Calculated properties

With r²SCAN, we obtain for Al2SbAs (P-4m2) an elastic constant C13 of 46.90 GPa, an elastic constant C33 of 99.48 GPa, an elastic constant C44 of 47.93 GPa, a Poisson's ratio (Hill average) of 0.255, a Vickers hardness (empirical estimate) of 5.713 GPa and a longitudinal speed of sound in a polycrystal of 5.367 km/s.
Calculations on Mg2HgSeTe2 (P3m1) with PBEsol yield an elastic constant C13 of 26.98 GPa, an elastic constant C33 of 62.31 GPa, an elastic constant C44 of 10.58 GPa, a Poisson's ratio (Hill average) of 0.355, a longitudinal speed of sound in a polycrystal of 3.347 km/s and a transverse speed of sound in a polycrystal of 1.587 km/s.